| Crystal | Space group | Functional | Mean density of states in a window of roughly ±0.2 eV centred on EF [states/eV per atom] | Relative energy E_rel (reference: F-43m structure) [meV/atom] |
|---|---|---|---|---|
| tetragonal HfAuIn | P4/nmm, no. 129 | PBEsol | 0.360 | 101.4 |